Computed values

The (100) face of ordered ZnS0.8Te0.2 (I-4m2, tetragonal) (film 3.9 angstroms in thickness) was studied in r2SCAN+D3(BJ) (remark: doubtful: the cells may differ in a second way, such as a distortion that only some of them made, so their differences needn't come from the stated change), where its calculated lowest direct bandgap equals 2.215 eV.
The (010) face of ordered Sn0.5Si0.5O2 (Cmmm, orthorhombic) (film 6.4 angstroms in thickness) was studied in PBE0@PBE, where its calculated lowest direct bandgap equals 4.355 eV.
A nanosheet of BiSbTe3 (P2/m, monoclinic) (thickness 1 layer) was studied in PBE+D3(BJ), where its calculated lowest direct bandgap equals 1.036 eV.
Within DFT-LDA, a nanosheet of SnPtSe4 (C2/m, monoclinic) (thickness 1 layer) is found to have a calculated lowest direct bandgap of 1.120 eV.